Relaxed structures from a DFT study of the etch step (*N)2(*NH)SiH + HF(g) + NH3(g) → (*N)2SiHF···*NH2 + NH3(g) (HF adding across the Si-N back bond (to *NH), with NH3 as the proton's relay) on β-Si3N4(0001) with 6.0 Si-H and 6.0 NH per nm²

They can include metastable forms, forms that only their symmetry keeps from distorting, and reference structures, such as a clean host or a free molecule. Many lattices were held, and may come from another functional. Learned potentials proposed many of the starting structures, and made any amorphous part.

A slab (1 F, 40 H, 61 N and 45 Si atoms), relaxed in r2SCAN+rVV10 with the first 60 atoms held:
147
Lattice="13.1581 0 0 -6.5791 11.3953 0 0 0 25" pbc="T T F"
H 10.907 0.976 6
H 6.859 1.361 6
H 1.971 1.461 6
H 4.328 4.775 6
H 0.28 5.159 6
H 8.55 5.26 6
H -2.251 8.573 6
H 6.859 8.958 6
H 1.971 9.058 6
H 4.546 1.866 6.36
H -0.657 2.727 6.36
H 9.269 3.005 6.359
H -2.033 5.664 6.36
H 5.922 6.525 6.36
H 2.689 6.803 6.359
H 4.546 9.463 6.36
H -0.657 10.323 6.36
H -3.89 10.602 6.359
N 8.772 0 7.197
Si 10.487 0.212 7.197
Si 7.731 1.379 7.197
Si 1.52 2.207 7.197
N -0.203 2.392 7.197
N 4.609 2.426 7.197
N 8.752 2.779 7.197
N 2.193 3.798 7.197
Si 3.908 4.011 7.197
Si 1.152 5.177 7.197
Si 8.099 6.006 7.197
N -1.97 6.225 7.197
N 6.376 6.191 7.197
N 2.173 6.577 7.197
N -4.386 7.597 7.197
Si -2.672 7.809 7.197
Si 7.731 8.975 7.197
Si 1.52 9.804 7.197
N -0.203 9.989 7.197
N 4.609 10.023 7.197
N -4.406 10.375 7.197
N 4.386 0 8.649
N 10.985 1.02 8.649
N 1.97 1.372 8.649
N 6.783 1.406 8.649
Si 5.059 1.591 8.649
Si -1.152 2.42 8.649
Si 9.251 3.586 8.649
N -2.193 3.799 8.649
N 4.406 4.818 8.649
N 0.203 5.205 8.649
N 8.549 5.171 8.649
Si -1.52 5.389 8.649
Si 5.427 6.218 8.649
Si 2.672 7.384 8.649
N 4.386 7.597 8.649
N -2.173 8.617 8.649
N 1.97 8.969 8.649
N 6.782 9.003 8.649
Si 5.059 9.188 8.649
Si -1.152 10.017 8.649
Si -3.908 11.183 8.649
N 8.771 0 10.111
Si 10.488 0.201 10.09
Si 7.739 1.387 10.094
Si 1.508 2.212 10.092
N -0.218 2.39 10.102
N 4.616 2.413 10.103
N 8.759 2.792 10.102
N 2.193 3.798 10.108
Si 3.909 4 10.093
Si 1.16 5.184 10.094
Si 8.089 6.009 10.095
N -1.963 6.211 10.104
N 6.361 6.194 10.103
N 2.183 6.589 10.103
N -4.387 7.597 10.112
Si -2.67 7.796 10.094
Si 7.741 8.983 10.092
Si 1.508 9.809 10.093
N -0.22 9.99 10.104
N 4.617 10.01 10.102
N -4.398 10.389 10.103
N 10.965 1.019 11.527
N 1.984 1.392 11.53
N 6.791 1.388 11.533
N 4.384 4.825 11.529
N 0.214 5.185 11.532
N 8.562 5.186 11.533
N -2.197 8.616 11.534
N 1.98 8.986 11.532
N 6.793 8.991 11.533
Si 5.075 1.591 11.568
Si -1.156 2.403 11.573
Si 9.246 3.599 11.568
Si -1.501 5.384 11.568
Si 5.419 6.207 11.567
Si 2.664 7.399 11.567
Si 5.078 9.192 11.567
Si -1.165 10 11.567
Si -3.919 11.202 11.567
N -2.191 3.795 11.675
N 4.387 7.603 11.686
N -2.196 11.394 11.688
N 4.604 2.496 12.949
N 6.438 6.167 12.948
N 2.12 6.544 12.95
Si 10.46 0.261 12.995
Si 7.7 1.35 13.007
Si 1.558 2.209 12.999
N -0.146 2.351 12.956
N 8.708 2.735 12.953
Si 3.894 4.056 13.002
Si 1.118 5.153 13.011
Si 8.143 5.989 13.009
N -1.97 6.281 12.954
Si -2.675 7.839 13.007
Si 7.706 8.935 13.001
Si 1.551 9.789 13.003
N -0.152 9.954 12.953
N 4.615 10.098 12.96
N -4.47 10.346 12.96
N 2.193 3.805 13.148
N -4.38 7.593 13.156
N 2.184 11.389 13.154
H 4.564 1.946 13.798
H -0.576 2.701 13.814
H 9.247 2.942 13.787
H -1.992 5.728 13.804
H 5.976 6.463 13.8
H 2.618 6.783 13.798
H 4.443 9.502 13.761
H -0.603 10.293 13.794
H -3.875 10.504 13.765
H 10.912 1.059 14.149
H 2.027 1.409 14.156
H 6.783 1.36 14.168
H 4.367 4.843 14.162
H 0.207 5.169 14.17
H 8.582 5.191 14.172
H -2.213 8.632 14.169
H 2.006 8.992 14.165
H 6.789 8.95 14.165
H -0.064 0.131 14.698
N -0.158 0.365 15.685
F -0.886 2.781 15.733
H -0.593 1.821 15.769
H 0.729 0.155 16.131
H 5.723 11.136 16.074

A slab (1 F, 40 H, 61 N and 45 Si atoms), relaxed in r2SCAN+rVV10 with the first 60 atoms held:
147
Lattice="13.1581 0 0 -6.5791 11.3953 0 0 0 25" pbc="T T F"
H 10.907 0.976 6
H 6.859 1.361 6
H 1.971 1.461 6
H 4.328 4.775 6
H 0.28 5.159 6
H 8.55 5.26 6
H -2.251 8.573 6
H 6.859 8.958 6
H 1.971 9.058 6
H 4.546 1.866 6.36
H -0.657 2.727 6.36
H 9.269 3.005 6.359
H -2.033 5.664 6.36
H 5.922 6.525 6.36
H 2.689 6.803 6.359
H 4.546 9.463 6.36
H -0.657 10.323 6.36
H -3.89 10.602 6.359
N 8.772 0 7.197
Si 10.487 0.212 7.197
Si 7.731 1.379 7.197
Si 1.52 2.207 7.197
N -0.203 2.392 7.197
N 4.609 2.426 7.197
N 8.752 2.779 7.197
N 2.193 3.798 7.197
Si 3.908 4.011 7.197
Si 1.152 5.177 7.197
Si 8.099 6.006 7.197
N -1.97 6.225 7.197
N 6.376 6.191 7.197
N 2.173 6.577 7.197
N -4.386 7.597 7.197
Si -2.672 7.809 7.197
Si 7.731 8.975 7.197
Si 1.52 9.804 7.197
N -0.203 9.989 7.197
N 4.609 10.023 7.197
N -4.406 10.375 7.197
N 4.386 0 8.649
N 10.985 1.02 8.649
N 1.97 1.372 8.649
N 6.783 1.406 8.649
Si 5.059 1.591 8.649
Si -1.152 2.42 8.649
Si 9.251 3.586 8.649
N -2.193 3.799 8.649
N 4.406 4.818 8.649
N 0.203 5.205 8.649
N 8.549 5.171 8.649
Si -1.52 5.389 8.649
Si 5.427 6.218 8.649
Si 2.672 7.384 8.649
N 4.386 7.597 8.649
N -2.173 8.617 8.649
N 1.97 8.969 8.649
N 6.782 9.003 8.649
Si 5.059 9.188 8.649
Si -1.152 10.017 8.649
Si -3.908 11.183 8.649
Si 10.482 0.188 10.08
Si 7.739 1.38 10.09
Si 1.52 2.193 10.139
N -0.22 2.393 10.103
N 4.616 2.414 10.099
N 8.769 2.783 10.103
N 2.197 3.788 10.095
Si 3.907 3.999 10.086
Si 1.168 5.167 10.088
Si 8.094 6.014 10.091
N -1.959 6.208 10.109
N 6.37 6.203 10.096
N 2.174 6.587 10.102
N -4.384 7.601 10.113
Si -2.668 7.799 10.095
Si 7.744 8.994 10.092
Si 1.498 9.804 10.093
N -0.227 9.993 10.106
N 4.616 10.007 10.1
N -4.402 10.401 10.11
N 2.191 11.389 10.106
N 10.959 1 11.526
N 6.787 1.373 11.519
Si -1.189 2.38 11.521
N 4.395 4.842 11.502
N 0.22 5.14 11.534
N 8.573 5.181 11.526
N -2.195 8.615 11.532
N 1.967 8.981 11.53
N 6.788 8.985 11.529
N 1.924 1.401 11.606
Si 5.073 1.599 11.565
Si 9.242 3.592 11.569
Si -1.489 5.384 11.568
Si 5.425 6.216 11.553
Si 2.662 7.401 11.562
Si 5.074 9.19 11.566
Si -1.183 10.014 11.567
Si -3.948 11.232 11.591
N 4.368 0.013 11.694
N -2.179 3.785 11.703
N 4.384 7.603 11.679
N 4.691 2.544 12.942
N 8.695 2.725 12.944
N 6.442 6.164 12.937
N 4.58 10.092 12.944
Si 10.417 0.242 12.993
Si 7.676 1.345 12.999
N -0.193 2.224 13.022
Si 3.929 4.075 12.973
Si 1.161 5.139 12.993
Si 8.143 5.976 13.003
N -1.95 6.284 12.952
N 2.111 6.558 12.951
Si -2.673 7.839 13.002
Si 7.707 8.906 12.991
Si 1.527 9.776 13.002
N -0.174 9.95 12.955
N -4.45 10.294 12.955
N 2.238 3.813 13.072
N 2.151 11.379 13.142
N 8.785 7.569 13.153
Si 1.696 2.187 13.299
H -0.409 1.334 13.528
H -0.517 2.916 13.702
H -3.831 10.434 13.745
H 4.56 1.979 13.773
H 9.187 2.963 13.796
H -1.961 5.746 13.81
H 5.977 6.444 13.791
H 2.629 6.779 13.793
H 4.505 9.521 13.778
H -0.619 10.301 13.794
H 2.62 1.19 13.893
H 10.845 1.073 14.134
H 4.372 4.881 14.133
H 0.228 5.091 14.144
H 6.777 8.896 14.145
H 6.772 1.362 14.168
H 8.576 5.167 14.164
H -2.215 8.621 14.171
H 1.982 8.989 14.169
F 1.197 2.473 14.931
H -5.751 11.092 14.896
N -0.062 0.109 15.156
H 5.967 10.774 15.592
H 0.144 0.828 15.841

A slab (1 F, 40 H, 61 N and 45 Si atoms), relaxed in r2SCAN+rVV10 with the first 60 atoms held:
147
Lattice="13.1581 0 0 -6.5791 11.3953 0 0 0 25" pbc="T T F"
H 10.907 0.976 6
H 6.859 1.361 6
H 1.971 1.461 6
H 4.328 4.775 6
H 0.28 5.159 6
H 8.55 5.26 6
H -2.251 8.573 6
H 6.859 8.958 6
H 1.971 9.058 6
H 4.546 1.866 6.36
H -0.657 2.727 6.36
H 9.269 3.005 6.359
H -2.033 5.664 6.36
H 5.922 6.525 6.36
H 2.689 6.803 6.359
H 4.546 9.463 6.36
H -0.657 10.323 6.36
H -3.89 10.602 6.359
N 8.772 0 7.197
Si 10.487 0.212 7.197
Si 7.731 1.379 7.197
Si 1.52 2.207 7.197
N -0.203 2.392 7.197
N 4.609 2.426 7.197
N 8.752 2.779 7.197
N 2.193 3.798 7.197
Si 3.908 4.011 7.197
Si 1.152 5.177 7.197
Si 8.099 6.006 7.197
N -1.97 6.225 7.197
N 6.376 6.191 7.197
N 2.173 6.577 7.197
N -4.386 7.597 7.197
Si -2.672 7.809 7.197
Si 7.731 8.975 7.197
Si 1.52 9.804 7.197
N -0.203 9.989 7.197
N 4.609 10.023 7.197
N -4.406 10.375 7.197
N 4.386 0 8.649
N 10.985 1.02 8.649
N 1.97 1.372 8.649
N 6.783 1.406 8.649
Si 5.059 1.591 8.649
Si -1.152 2.42 8.649
Si 9.251 3.586 8.649
N -2.193 3.799 8.649
N 4.406 4.818 8.649
N 0.203 5.205 8.649
N 8.549 5.171 8.649
Si -1.52 5.389 8.649
Si 5.427 6.218 8.649
Si 2.672 7.384 8.649
N 4.386 7.597 8.649
N -2.173 8.617 8.649
N 1.97 8.969 8.649
N 6.782 9.003 8.649
Si 5.059 9.188 8.649
Si -1.152 10.017 8.649
Si -3.908 11.183 8.649
N 8.773 0.001 10.113
Si 10.489 0.2 10.092
Si 7.74 1.388 10.095
Si 1.507 2.21 10.092
N -0.217 2.389 10.096
N 4.615 2.412 10.105
N 8.76 2.791 10.102
N 2.192 3.797 10.116
Si 3.908 4 10.094
Si 1.16 5.185 10.094
Si 8.089 6.009 10.095
N -1.96 6.213 10.101
N 6.361 6.191 10.102
N 2.183 6.59 10.103
N -4.385 7.597 10.111
Si -2.668 7.797 10.095
Si 7.741 8.983 10.093
Si 1.508 9.81 10.093
N -0.219 9.991 10.104
N 4.617 10.01 10.102
N -4.397 10.39 10.104
N 10.976 1.014 11.533
N 1.966 1.386 11.539
N 6.797 1.394 11.539
N 4.38 4.822 11.533
N 0.214 5.194 11.535
N 8.557 5.187 11.533
N -2.189 8.609 11.54
N 1.983 8.99 11.532
N 6.795 8.988 11.533
Si 5.081 1.589 11.569
Si -1.165 2.408 11.555
Si 9.246 3.602 11.567
N -2.19 3.798 11.65
Si -1.505 5.388 11.567
Si 5.418 6.204 11.566
Si 2.667 7.405 11.563
Si 5.08 9.188 11.565
Si -1.163 9.997 11.569
Si -3.917 11.198 11.571
N 4.388 7.599 11.678
N -2.193 11.394 11.684
N 4.599 2.491 12.95
N 6.432 6.166 12.948
Si 10.477 0.251 13.003
Si 7.717 1.364 13.011
Si 1.546 2.212 12.998
N -0.16 2.4 12.951
N 8.728 2.743 12.957
Si 3.895 4.053 13.006
Si 1.123 5.165 13.007
Si 8.138 5.987 13.013
N -1.984 6.265 12.96
N 2.127 6.55 12.951
Si -2.677 7.828 13.011
Si 7.706 8.939 13.005
Si 1.56 9.798 13.004
N -0.144 9.96 12.952
N 4.606 10.085 12.951
N -4.459 10.339 12.957
N 8.775 0.002 13.159
N 2.189 3.807 13.169
N -4.384 7.592 13.159
H -0.591 2.974 13.671
H 4.604 1.95 13.805
H 9.277 2.974 13.782
H -2.091 5.666 13.777
H 5.973 6.476 13.795
H 2.629 6.793 13.796
H 4.528 9.516 13.785
H -0.602 10.275 13.799
H -3.897 10.523 13.779
H 10.95 1.024 14.172
H 1.978 1.41 14.171
H 6.795 1.374 14.17
H 4.37 4.833 14.172
H 0.213 5.178 14.173
H 8.568 5.188 14.175
H -2.209 8.626 14.168
H 2.007 8.998 14.167
H 6.786 8.955 14.165
F 10.909 3.861 14.992
H -0.514 1.545 15.499
H -1.588 3.29 15.493
N -0.546 2.37 16.094
H 0.385 2.778 16.091
H -0.751 2.071 17.041

A slab (1 F, 40 H, 61 N and 45 Si atoms), relaxed in r2SCAN+rVV10 with the first 60 atoms held:
147
Lattice="13.1581 0 0 -6.5791 11.3953 0 0 0 25" pbc="T T F"
H 10.907 0.976 6
H 6.859 1.361 6
H 1.971 1.461 6
H 4.328 4.775 6
H 0.28 5.159 6
H 8.55 5.26 6
H -2.251 8.573 6
H 6.859 8.958 6
H 1.971 9.058 6
H 4.546 1.866 6.36
H -0.657 2.727 6.36
H 9.269 3.005 6.359
H -2.033 5.664 6.36
H 5.922 6.525 6.36
H 2.689 6.803 6.359
H 4.546 9.463 6.36
H -0.657 10.323 6.36
H -3.89 10.602 6.359
N 8.772 0 7.197
Si 10.487 0.212 7.197
Si 7.731 1.379 7.197
Si 1.52 2.207 7.197
N -0.203 2.392 7.197
N 4.609 2.426 7.197
N 8.752 2.779 7.197
N 2.193 3.798 7.197
Si 3.908 4.011 7.197
Si 1.152 5.177 7.197
Si 8.099 6.006 7.197
N -1.97 6.225 7.197
N 6.376 6.191 7.197
N 2.173 6.577 7.197
N -4.386 7.597 7.197
Si -2.672 7.809 7.197
Si 7.731 8.975 7.197
Si 1.52 9.804 7.197
N -0.203 9.989 7.197
N 4.609 10.023 7.197
N -4.406 10.375 7.197
N 4.386 0 8.649
N 10.985 1.02 8.649
N 1.97 1.372 8.649
N 6.783 1.406 8.649
Si 5.059 1.591 8.649
Si -1.152 2.42 8.649
Si 9.251 3.586 8.649
N -2.193 3.799 8.649
N 4.406 4.818 8.649
N 0.203 5.205 8.649
N 8.549 5.171 8.649
Si -1.52 5.389 8.649
Si 5.427 6.218 8.649
Si 2.672 7.384 8.649
N 4.386 7.597 8.649
N -2.173 8.617 8.649
N 1.97 8.969 8.649
N 6.782 9.003 8.649
Si 5.059 9.188 8.649
Si -1.152 10.017 8.649
Si -3.908 11.183 8.649
N 8.771 0 10.11
Si 10.488 0.201 10.091
Si 7.739 1.386 10.094
Si 1.508 2.212 10.092
N -0.218 2.39 10.102
N 4.616 2.412 10.103
N 8.76 2.791 10.102
N 2.193 3.798 10.108
Si 3.909 4 10.093
Si 1.16 5.184 10.095
Si 8.089 6.009 10.094
N -1.964 6.211 10.104
N 6.361 6.194 10.103
N 2.183 6.589 10.103
N -4.387 7.597 10.112
Si -2.67 7.796 10.094
Si 7.741 8.983 10.092
Si 1.508 9.809 10.093
N -0.22 9.989 10.104
N 4.617 10.01 10.102
N -4.398 10.389 10.103
N 10.965 1.018 11.528
N 1.984 1.391 11.531
N 6.791 1.388 11.533
N 4.385 4.823 11.531
N 0.214 5.185 11.532
N 8.562 5.186 11.532
N -2.197 8.615 11.535
N 1.981 8.987 11.532
N 6.793 8.991 11.533
Si 5.075 1.591 11.569
Si -1.156 2.403 11.573
Si 9.246 3.599 11.567
Si -1.501 5.384 11.567
Si 5.419 6.206 11.568
Si 2.663 7.399 11.567
Si 5.077 9.192 11.567
Si -1.164 9.999 11.568
Si -3.919 11.201 11.568
N -2.191 3.795 11.675
N 4.386 7.602 11.686
N -2.196 11.393 11.689
N 6.438 6.166 12.949
N 2.12 6.543 12.95
Si 10.461 0.259 12.997
Si 7.7 1.351 13.006
Si 1.557 2.208 12.999
N -0.146 2.353 12.956
N 4.605 2.496 12.95
N 8.707 2.737 12.952
Si 3.894 4.056 13.004
Si 1.117 5.151 13.012
Si 8.143 5.989 13.008
N -1.972 6.28 12.954
Si -2.676 7.838 13.007
Si 7.706 8.935 13.001
Si 1.551 9.79 13.003
N -0.152 9.952 12.954
N 4.612 10.095 12.96
N -4.471 10.346 12.961
N 2.193 3.804 13.149
N -4.381 7.593 13.156
N 2.183 11.39 13.153
H 4.558 1.943 13.797
H -0.58 2.697 13.815
H 9.246 2.944 13.786
H -1.994 5.726 13.803
H 5.976 6.458 13.801
H 2.618 6.782 13.798
H 4.432 9.495 13.757
H -0.603 10.289 13.796
H -3.873 10.5 13.765
H 10.915 1.055 14.151
H 2.023 1.407 14.156
H 6.782 1.362 14.167
H 4.366 4.842 14.165
H 0.207 5.168 14.172
H 8.585 5.189 14.17
H -2.212 8.632 14.168
H 2.009 8.993 14.164
H 6.788 8.95 14.164
H -0.02 0.119 14.755
N -0.159 0.375 15.731
F -0.919 2.783 15.726
H -0.62 1.825 15.776
H 5.725 11.136 16.111
H 0.715 0.204 16.217

A slab (1 F, 40 H, 61 N and 45 Si atoms), relaxed in r2SCAN+rVV10 with the first 60 atoms held:
147
Lattice="13.1581 0 0 -6.5791 11.3953 0 0 0 25" pbc="T T F"
H 10.907 0.976 6
H 6.859 1.361 6
H 1.971 1.461 6
H 4.328 4.775 6
H 0.28 5.159 6
H 8.55 5.26 6
H -2.251 8.573 6
H 6.859 8.958 6
H 1.971 9.058 6
H 4.546 1.866 6.36
H -0.657 2.727 6.36
H 9.269 3.005 6.359
H -2.033 5.664 6.36
H 5.922 6.525 6.36
H 2.689 6.803 6.359
H 4.546 9.463 6.36
H -0.657 10.323 6.36
H -3.89 10.602 6.359
N 8.772 0 7.197
Si 10.487 0.212 7.197
Si 7.731 1.379 7.197
Si 1.52 2.207 7.197
N -0.203 2.392 7.197
N 4.609 2.426 7.197
N 8.752 2.779 7.197
N 2.193 3.798 7.197
Si 3.908 4.011 7.197
Si 1.152 5.177 7.197
Si 8.099 6.006 7.197
N -1.97 6.225 7.197
N 6.376 6.191 7.197
N 2.173 6.577 7.197
N -4.386 7.597 7.197
Si -2.672 7.809 7.197
Si 7.731 8.975 7.197
Si 1.52 9.804 7.197
N -0.203 9.989 7.197
N 4.609 10.023 7.197
N -4.406 10.375 7.197
N 4.386 0 8.649
N 10.985 1.02 8.649
N 1.97 1.372 8.649
N 6.783 1.406 8.649
Si 5.059 1.591 8.649
Si -1.152 2.42 8.649
Si 9.251 3.586 8.649
N -2.193 3.799 8.649
N 4.406 4.818 8.649
N 0.203 5.205 8.649
N 8.549 5.171 8.649
Si -1.52 5.389 8.649
Si 5.427 6.218 8.649
Si 2.672 7.384 8.649
N 4.386 7.597 8.649
N -2.173 8.617 8.649
N 1.97 8.969 8.649
N 6.782 9.003 8.649
Si 5.059 9.188 8.649
Si -1.152 10.017 8.649
Si -3.908 11.183 8.649
N 8.771 0 10.111
Si 10.488 0.202 10.091
Si 7.739 1.386 10.094
Si 1.508 2.212 10.092
N -0.218 2.39 10.102
N 4.616 2.413 10.103
N 8.759 2.791 10.102
N 2.194 3.798 10.109
Si 3.909 4 10.093
Si 1.161 5.184 10.095
Si 8.089 6.008 10.094
N -1.964 6.21 10.104
N 6.361 6.194 10.103
N 2.183 6.589 10.103
N -4.387 7.597 10.112
Si -2.67 7.796 10.093
Si 7.741 8.983 10.092
Si 1.508 9.809 10.093
N -0.22 9.989 10.104
N 4.617 10.011 10.102
N -4.398 10.389 10.103
N 10.965 1.018 11.528
N 1.984 1.391 11.53
N 6.791 1.387 11.533
N 4.385 4.824 11.53
N 0.214 5.185 11.532
N 8.562 5.186 11.532
N -2.197 8.616 11.534
N 1.981 8.987 11.532
N 6.793 8.992 11.533
Si 5.075 1.591 11.569
Si -1.155 2.403 11.573
Si 9.246 3.598 11.568
Si -1.501 5.384 11.567
Si 5.418 6.207 11.567
Si 2.664 7.399 11.567
Si 5.077 9.192 11.567
Si -1.165 9.999 11.567
Si -3.919 11.201 11.568
N -2.191 3.795 11.676
N 4.387 7.603 11.686
N -2.196 11.393 11.689
N 4.605 2.496 12.95
N 6.437 6.167 12.948
N 2.12 6.543 12.95
Si 10.461 0.26 12.996
Si 7.7 1.351 13.007
Si 1.559 2.208 12.999
N -0.145 2.352 12.956
N 8.708 2.736 12.952
Si 3.894 4.056 13.003
Si 1.117 5.152 13.012
Si 8.143 5.989 13.008
N -1.972 6.281 12.954
Si -2.676 7.838 13.006
Si 7.705 8.935 13.001
Si 1.551 9.79 13.003
N -0.152 9.952 12.954
N 4.612 10.097 12.959
N -4.471 10.345 12.961
N 2.193 3.805 13.149
N -4.381 7.593 13.155
N 2.183 11.389 13.154
H 4.558 1.943 13.797
H -0.577 2.697 13.816
H 9.247 2.944 13.786
H -1.989 5.729 13.804
H 5.975 6.459 13.8
H 2.618 6.783 13.798
H 4.435 9.498 13.758
H -0.605 10.285 13.796
H -3.873 10.499 13.765
H 10.914 1.058 14.15
H 2.027 1.407 14.155
H 6.783 1.363 14.167
H 4.367 4.842 14.165
H 0.207 5.168 14.171
H 8.581 5.191 14.171
H -2.213 8.632 14.167
H 6.787 8.946 14.164
H 2.008 8.993 14.164
H -0.013 0.124 14.704
N -0.149 0.348 15.688
F -0.885 2.76 15.735
H -0.594 1.799 15.769
H 5.725 11.106 16.044
H 0.721 0.146 16.169

A slab (1 F, 37 H, 60 N and 45 Si atoms), relaxed in r2SCAN+rVV10 with the first 60 atoms held:
143
Lattice="13.1581 0 0 -6.5791 11.3953 0 0 0 25" pbc="T T F"
H 10.907 0.976 6
H 6.859 1.361 6
H 1.971 1.461 6
H 4.328 4.775 6
H 0.28 5.159 6
H 8.55 5.26 6
H -2.251 8.573 6
H 6.859 8.958 6
H 1.971 9.058 6
H 4.546 1.866 6.36
H -0.657 2.727 6.36
H 9.269 3.005 6.359
H -2.033 5.664 6.36
H 5.922 6.525 6.36
H 2.689 6.803 6.359
H 4.546 9.463 6.36
H -0.657 10.323 6.36
H -3.89 10.602 6.359
N 8.772 0 7.197
Si 10.487 0.212 7.197
Si 7.731 1.379 7.197
Si 1.52 2.207 7.197
N -0.203 2.392 7.197
N 4.609 2.426 7.197
N 8.752 2.779 7.197
N 2.193 3.798 7.197
Si 3.908 4.011 7.197
Si 1.152 5.177 7.197
Si 8.099 6.006 7.197
N -1.97 6.225 7.197
N 6.376 6.191 7.197
N 2.173 6.577 7.197
N -4.386 7.597 7.197
Si -2.672 7.809 7.197
Si 7.731 8.975 7.197
Si 1.52 9.804 7.197
N -0.203 9.989 7.197
N 4.609 10.023 7.197
N -4.406 10.375 7.197
N 4.386 0 8.649
N 10.985 1.02 8.649
N 1.97 1.372 8.649
N 6.783 1.406 8.649
Si 5.059 1.591 8.649
Si -1.152 2.42 8.649
Si 9.251 3.586 8.649
N -2.193 3.799 8.649
N 4.406 4.818 8.649
N 0.203 5.205 8.649
N 8.549 5.171 8.649
Si -1.52 5.389 8.649
Si 5.427 6.218 8.649
Si 2.672 7.384 8.649
N 4.386 7.597 8.649
N -2.173 8.617 8.649
N 1.97 8.969 8.649
N 6.782 9.003 8.649
Si 5.059 9.188 8.649
Si -1.152 10.017 8.649
Si -3.908 11.183 8.649
Si 10.489 0.19 10.083
Si 7.746 1.375 10.087
Si 1.513 2.193 10.132
N -0.22 2.404 10.09
N 4.625 2.42 10.1
N 8.767 2.785 10.102
N 2.196 3.784 10.112
Si 3.907 4.001 10.091
Si 1.165 5.165 10.092
Si 8.088 6.014 10.091
N -1.947 6.22 10.107
N 6.363 6.197 10.1
N 2.169 6.585 10.102
N -4.382 7.597 10.109
Si -2.667 7.806 10.096
Si 7.745 8.987 10.094
Si 1.503 9.801 10.096
N -0.221 9.992 10.105
N 4.62 10.007 10.103
N -4.393 10.391 10.109
N 2.2 11.385 10.107
N 10.973 1.014 11.526
N 6.807 1.361 11.52
Si -1.203 2.422 11.492
N 4.365 4.849 11.512
N 0.221 5.121 11.543
N 8.56 5.189 11.529
N -2.2 8.632 11.532
N 1.971 8.976 11.537
N 6.792 8.971 11.529
N 1.917 1.374 11.586
Si 5.099 1.611 11.565
Si 9.23 3.604 11.565
Si -1.489 5.401 11.569
Si 5.417 6.211 11.56
Si 2.658 7.389 11.568
Si 5.081 9.182 11.565
Si -1.172 10.023 11.569
Si -3.926 11.215 11.586
N 4.384 0.027 11.685
N -2.198 3.812 11.675
N 4.379 7.6 11.683
N 4.775 2.589 12.935
N 8.708 2.728 12.944
N 6.434 6.162 12.943
N -1.954 6.304 12.949
N 4.617 10.096 12.946
Si 10.447 0.238 12.991
Si 7.696 1.343 13.001
N -0.19 2.32 12.954
Si 3.927 4.071 12.995
Si 1.163 5.095 13.005
Si 8.137 5.992 13.004
N 2.118 6.515 12.951
Si -2.681 7.86 13.007
Si 7.701 8.932 13.007
Si 1.541 9.78 13.008
N -0.159 9.963 12.955
N -4.471 10.327 12.959
N 2.182 11.382 13.15
N 2.23 3.753 13.178
N 8.776 7.587 13.151
Si 1.766 2.075 13.26
H -0.481 1.469 13.442
H -0.468 3.042 13.621
H 2.923 1.28 13.755
H 4.662 2.021 13.766
H 9.16 3.008 13.806
H -1.965 5.768 13.809
H 5.969 6.446 13.797
H 2.636 6.743 13.791
H 4.577 9.546 13.796
H -0.614 10.292 13.799
H -4.04 10.632 13.823
H 10.94 1.027 14.148
H 4.363 4.896 14.143
H 0.211 5.071 14.145
H 6.797 1.352 14.171
H 8.579 5.183 14.161
H -2.215 8.636 14.174
H 6.779 8.936 14.163
H 1.991 8.983 14.17
F 1.123 1.809 14.795
